Simulation summary

We ran r2SCAN on the Σ7 (321)[-111] symmetric tilt grain boundary in rock-salt MgO and found that its smallest Mg-Mg interatomic spacing is 2.59 Å, its shortest Mg-O distance is 1.96 Å and its smallest O-O interatomic spacing is 2.55 Å.